Calculated properties

According to B2GP-PLYP-D3(BJ)//ωB97X-D3(BJ), the gas-phase dissociative ionization e⁻ + ZrOI → ZrI + O⁺ + 2 e⁻ (remark: not checked against measurements; a ground state's spin is unsure) has a thermochemical threshold energy at 0 K of 21.68 eV.